First-principles data

* hydroxylated (-111) face of monoclinic-phase HfO2 bearing 2.3 terminal and 2.3 bridging OH groups per square nanometer, O atom (bonded to C and Hf, and to Hf of the surface) of intact adsorbed Hf(MeCp)2Me(OMe), coverage 0.76 per nm²: PBEsol ΔSCF on r2SCAN+rVV10 geometries (remark: its lab check passed, but had no case like this) O 1s core-electron binding energy (CEBE) from the adsorbate-free substrate's vacuum level on a scale anchored to one measured line 536.68 eV, O 1s chemical shift referenced to the substrate's own O 1s line 1.33 eV
* amorphous InGaZnO4, In atom (bonded to 6 O; 3.71 Å from the defect) at an O vacancy holding one H (charge +1; as H on metal; the missing O was bonded to 1 In, 1 Ga and 2 Zn; nearest metals Ga at 2.0 Å, Zn at 2.2 Å, Zn at 2.4 Å, In at 3.0 Å and Ga at 3.1 Å): DFT (r2SCAN) (remark: not checked against measurements; a learned potential made the glass; without the cell's charged background, about 0.2 eV higher per unit of positive charge; with the core hole its sign may differ) In 1s binding energy shift in the initial-state approximation, relative to the In mean in the pristine film -0.33 eV, initial-state In 1s core-level shift (CLS) from the same atom's binding energy in the pristine structure -0.03 eV
* dicobalt hexacarbonyl tert-butylacetylene adsorbed on TiN(111), with a full layer of NH in the places of the next N, coverage 0.68 per nm², intact: r2SCAN+rVV10 (remark: an idealized termination) surface distortion energy 0.04 eV, adsorbate contribution to the deformation energy 0.12 eV, interaction energy between the distorted adsorbate and distorted surface -1.36 eV, non-local van der Waals contribution to the adsorption energy -0.78 eV
* W (110), bare, reaction AlEt3 → AlEt2* + Et* (AlEt3 = triethylaluminium), 1.13 nm² cell: optB88-vdW//r2SCAN+rVV10 (remark: r2SCAN+rVV10 missed its lab check on barriers; a lower path may exist; a lower, reacted state exists; the saddle may be that of another motion) activation energy from the adsorbed state -0.03 eV
* amorphous Si3N4 with surface densities of 4.3 NH2 and 4.3 NH per nm², (3-aminopropyl)triethoxysilane adsorbed, 1.16 nm² cell, gas at 10 Pa: transition-state theory on HSE06-D3(BJ)//r2SCAN+rVV10 (remark: not checked against measurements; crowded by its periodic images; one patch of a glass that a learned potential made; the slab has a lower form) log10(θ) at adsorption-desorption equilibrium for the intact molecule, 250 °C, reactions ignored -3.7
* amorphous In-Zn mixed oxide with a molar In-to-Zn ratio of 1:2, Zn atom (bonded to 4 O at 1.95 to 2.09 Å), defect-free, quenched sample 1: r2SCAN with semicore states (remark: such values missed their lab check; a learned potential made the glass) ⁶⁷Zn NQCC (C_Q) 12.3 MHz
* the aqueous cleavage of the Si-N bond of Si(NH2)2F-NHSiH3 (a cluster model of silicon nitride) by HF, 4 further explicit waters, etchant at 1 mol/L, associative path: LC-ωPBE-D3(BJ)/SMD//B3LYP-D4 (remark: this method missed its lab check; the change with temperature is unreliable; probably overstates the barrier, as another protonated group would leave first; ωB97M-V's Si-N barriers are far below those from measured etch rates) log10(k_Eyring/s⁻¹) per bond at 80 °C with 1 mol/L etchant 4.4
* Ru [P63/mmc], freestanding 0.68-nm-thick (11-20)-oriented thin film, 5 atomic layers, 300 K, current along [0001]: PBEsol on rescaled r2SCAN geometries (remark: not checked against measurements; functionals differ widely on its moments) ballistic-limit G/W (chemical potential shift Δμ = -0.2 eV) 11.0 G₀/nm, ballistic-limit G/W (chemical potential shift Δμ = -0.1 eV) 12.6 G₀/nm, ballistic-limit G/W (chemical potential shift Δμ = +0.1 eV) 12.5 G₀/nm, ballistic-limit G/W (chemical potential shift Δμ = +0.2 eV) 12.3 G₀/nm
* Mo [Im-3m], P hopping between interstitial positions, at the highest saddle for diffusion in three dimensions, P next to 6 Mo: DFT (r2SCAN) shortest phosphorus-molybdenum distance 2.18 angstrom, distance from P to the nearest ideal Mo lattice site 1.70 angstrom, P hop length 0.78 angstrom
* gaseous O3, 10 Pa in 100 Pa of N2: unimolecular rate theory on PBE0-D3(BJ) (remark: the same calculation in ωB97M-V missed its lab check on main-group rates) log10 of an upper bound on the summed rates of all one-step unimolecular decomposition channels in s⁻¹ at 100 °C -1.5, log10 of an upper bound on the summed rates of all one-step unimolecular decomposition channels in s⁻¹ at 200 °C 0.5, log10 of an upper bound on the summed rates of all one-step unimolecular decomposition channels in s⁻¹ at 300 °C 1.8, log10 of an upper bound on the summed rates of all one-step unimolecular decomposition channels in s⁻¹ at 400 °C 2.7, T at which k_uni,max = 0.01 s⁻¹ (upper bound, all one-step unimolecular decomposition channels) 80 °C
* La-doped m-Hf0.5Zr0.5O2 (P21/c), 6.25 cat% La, with 1.56% compensating O vacancies, clamped to the polar phase's (111) plane at +1% biaxial strain, in its own lowest orientation, one quasi-random Hf15Zr15La2O63 cell: r2SCAN+rVV10 V per cation 33.75 Å³, half the trace of the in-plane stress tensor (tensile positive) -4.6 GPa
* polar Pca2₁ phase of Hf0.5Zr0.5O2 with 6.25 cat.% Ca and compensating vacancies on 3.12% of O sites, (001) film at 0% biaxial strain, one quasi-random Hf15Zr15Ca2O62 cell: DFT (PBEsol) (remark: not checked against measurements) mean strain-clamped static permittivity, electronic plus ionic 24.0, static relative permittivity ε_r along the film normal at constant strain 25.9, mean optical dielectric constant 5.17, κ along the long axis a (static, fixed strain) 21.1, ε_22^S (static) 24.9, clamped static relative permittivity along the polar axis c 25.9
* gas-phase reaction HfCpCl3 + cyclo[OSiH2OSiH2] → Hf(OSiH2OSiH2Cl)CpCl2, second reactant: a molecular model of a siloxane ring of two Si; surface modeled: silica: PW6B95-D3(BJ)//ωB97X-D3(BJ) (remark: not checked against measurements) enthalpy of reaction at 298 K -126.2 kJ/mol
* reaction Ir(MeCp)(chd)* → Ir(cyclo[C(CH2)CHCHCHCH])(chd)* + H* on Ir(211), chd: 1,3-cyclohexadiene: optB88-vdW//rev-vdW-DF2 (remark: this method puts whole depositions too far uphill; a pose with a barely broken bond is lower) reaction energy at infinite separation of the adsorbed species -1.00 eV
* 4H-SiC, substitutional Ag impurity at the Si site, 4H polytype, hexagonal (h) Si site, neutral, 3 unpaired electrons, 1e20 defects/cm³: PBEsol (partly with r2SCAN force constants) + T-matrix and Boltzmann transport (remark: the same calculation in r2SCAN missed its lab check; leaves out scattering by the defect's spin or reorientation; from a small supercell, whose images affect the defect strongly) in-plane (⊥ c) lattice thermal conductivity at 300 K 156 W/mK, c-axis lattice thermal conductivity κ_L at 300 K 139 W/mK
* a-SiO2, surface OH number density = 4.1 per nm², etch step (*O)3Si(OH) + FNO(g) → (*O)3SiF + OH(NO)(g) (FNO replacing OH), at a site where one Si atom starts bonded to O at 1.59, O at 1.61, O at 1.64, O at 1.65 Å, 1.45 nm² cell: ωB97M-V//r2SCAN+rVV10 with a CCSD(T) cluster correction (remark: r2SCAN+rVV10 missed its lab check on barriers; a lower path may exist; one patch of a glass that a learned potential made; one site of one small amorphous model; the saddle may be that of another motion; the surface is metastable, as it has a lower form) activation barrier relative to the adsorbed state 0.68 eV, transition-state energy relative to the separated reactants 0.22 eV, energy barrier of the back reaction from the adsorbed products 1.00 eV, effective activation energy E_a,eff (largest uphill climb from any state to a later one, desorption included) 0.78 eV
* 4H-SiC (P63mc) doped with tellurium to 1.3×10²¹ cm⁻³ (2.78% of the silicon sites), periodic array of neutral dopants, site beside 4 C (quasi-cubic), at the undoped r2SCAN lattice, site symmetry m, no spin-orbit coupling: DFT (r2SCAN) (remark: not checked against measurements; another form is close in energy, and other methods may prefer it) theoretical mean in-gap impurity-band position ⟨E_IB⟩ − E_VBM 1.91 eV, theoretical in-gap impurity band minimum (energy above the VBM) 1.71 eV, theoretical upper edge of the dopant-induced band in the gap with respect to the valence-band maximum 2.13 eV, occupied fraction of the impurity-derived gap states 100 %, Te contribution to the impurity band in the band gap 32 %, contribution from the neighbours of Te to the impurity band in the band gap 33 %
* capture of a free electron by vapor-phase TiCl2(NH2)2 with dissociation to TiCl2(NH2)⁻ + NH2: CCSD(T)//ωB97X-D3(BJ) (remark: not checked against measurements; a large triples correction) thermodynamic energy threshold E_thr at 0 K 2.44 eV
* SiHCl3 on clean NiAl(110), coverage 1.08 per nm², reacted: split into SiHCl2 (on Ni) and Cl (on Al and Ni), 1 Si-Cl bond opened: r2SCAN+rVV10 (remark: this method missed its lab check; other products may be lower) adsorption energy of the reacted state relative to the gas-phase molecule (negative if exothermic) -1.41 eV
* one Se atom on free-standing monolayer h-BN with a single N vacancy, the relaxed defect's two sides differ, and one is called the upper: HSE06-D3(BJ) on r2SCAN+rVV10 geometries (remark: r2SCAN+rVV10 missed the one such barrier measured; partly strain, at r2SCAN+rVV10's lattice constant) saddle-point energy for passage through the sheet relative to the isolated atom -1.77 eV, energy relative to an adatom on the pristine sheet (at the transition state for passing through) -1.29 eV
* the reaction C2H4* → 2 CH2* on Ru/Si-terminated CsCl-type RuSi(110): harmonic transition-state theory on r2SCAN+rVV10//rev-vdW-DF2 (remark: the same calculation in rev-vdW-DF2 missed its lab check on barriers) decadic logarithm of the forward rate coefficient in s⁻¹ at 200 °C -9.2, decadic logarithm of the forward rate coefficient in s⁻¹ at 300 °C -5.4, decadic logarithm of the forward rate coefficient in s⁻¹ at 400 °C -2.7, log10 of the reverse rate constant in s⁻¹ at 300 °C, per site at unit coverages 3.1, common logarithm of the reaction probability per molecule striking the surface from the gas at 300 °C -12.8
* gas-phase reaction ZrMe(OMe)3 → Zr(OMe)3 + Me: ωB97M-V//PBE0-D3(BJ) (remark: not checked against measurements) bond dissociation enthalpy (BDE) at 298 K 301.5 kJ/mol, ΔG (298 K, 1 bar) 252 kJ/mol, ΔG (500 K, 1 bar) 218 kJ/mol, ΔG (700 K, 1 bar) 183 kJ/mol
* combined attack of HF and H3O⁺ on a Si(OH)F2-OSiH3 cluster representing SiO2 with Si–O bond rupture in aqueous medium, 3 further explicit waters, etchant at 1 mol/L, its parts already together, associative path: LC-ωPBE-D3(BJ)/SMD//B3LYP-D4 (remark: this method missed its lab check; the change with temperature is unreliable) common logarithm of the transition-state theory (TST) rate per bond per second with 1 molar pre-associated etchant at 80 °C 3.4
* reaction 5 CoSi(s) + Co(acac)2(g) → 3 Co2Si(s) + 2 SiO2(s) + 13/2 C(s) + 7/2 CH4(g), acac: acetylacetonate: rev-vdW-DF2 (remark: this method missed its lab check, putting depositions too far uphill) reaction energy without zero-point or thermal corrections -10.74 eV, Gibbs free energy of reaction at 200 °C and 1 bar partial pressure of each gas -11.93 eV, Gibbs free energy of reaction at 300 °C and 1 bar partial pressure of each gas -12.14 eV, Gibbs free energy of reaction at 400 °C and 1 bar partial pressure of each gas -12.33 eV
* 2×1-reconstructed Si(001) with rebonded SB steps, otherwise H-terminated, reaction SiH3CH3(g) → SiH3* + CH3* (dissociative adsorption) at two neighbouring rebonded atoms at a step's foot (bare Si and bare Si), 4.73 nm² cell: rev-vdW-DF2//r2SCAN+rVV10 (remark: not checked against measurements) adsorption energy prior to reaction, negative for binding -0.33 eV, E_rxn (product vs. separated reactants) -2.51 eV
* gaseous AlCl(OH)⁻, singlet, anion of: chloro(hydroxo)aluminium: ωB97X-D3(BJ) distance between the aluminum and chlorine atoms 2.346 angstrom, distance between the aluminum and oxygen atoms 1.772 angstrom, Cl–Al–O valence angle 96 °
* gaseous W(CO)(PH3), name: carbonyl(phosphine)tungsten: CCSD(T)//ωB97X-D3(BJ) (remark: not checked against measurements) VIE 6.78 eV, adiabatic ionisation potential (AIP) 6.25 eV, EA_vert 1.30 eV, EA_ad 1.37 eV, vertical electron detachment energy of the anion 1.42 eV
* a 5-layer stack of GaS in AbbA BccB AbbA BccB AbbA stacking, sites lettered from the bottom, anions in capitals: rev-vdW-DF2 (remark: not checked against measurements) interlayer distance between the facing atomic planes of layers 1 and 2 from the bottom 3.127 angstrom, interlayer distance between the facing atomic planes of layers 2 and 3 from the bottom 3.130 angstrom, interlayer distance between the facing atomic planes of layers 3 and 4 from the bottom 3.130 angstrom, interlayer distance between the facing atomic planes of layers 4 and 5 from the bottom 3.127 angstrom
* GaN, substitutional Ca impurity at the Ga site, charge -1, no free-carrier scattering, 1e20 defects/cm³, averaged over directions: HSE06 (partly with r2SCAN force constants) + T-matrix and Boltzmann transport (remark: the same calculation in r2SCAN missed its lab check on dopants that give free carriers; the defect's scattering is probably a little low) lattice thermal conductivity κ_L at 300 K including only the force-constant perturbation of the defect 127 W/mK
* F in place of one Si atom 3.1 Å below the Ni-terminated δ-Ni2Si(100) surface, axes b < a < c: BEEF-vdW on rescaled rev-vdW-DF2 geometries (remark: the same calculation in rev-vdW-DF2 missed its lab check on pure metals; the clean slab may be magnetic) F-for-Si substitutional energy with μ(F) = E(HF, gas) − ½E(H2, gas) and μ(Si) = E(solid Si) per atom 3.93 eV
* wurtzite AlN co-doped with Zn (8.33% of cation sites) and Si (8.33% of cation sites), (0001) film at +2% biaxial strain, one quasi-random Al40Zn4Si4N48 cell: DFT-LDA (remark: not checked against measurements) a-axis length 3.146 angstrom, lattice constant c 4.893 angstrom
* the reaction CHNH* → CNH* + H* on Al-terminated Al3Ti(110): RPBE//rev-vdW-DF2 (remark: not checked against measurements) reaction energy at infinite separation of the adsorbed species 0.58 eV